C14 NbCr₂, (101̄0)-oriented surface, film thickness 4.2 Å by DFT-PBEsol → surface energy γ 3.31 J/m2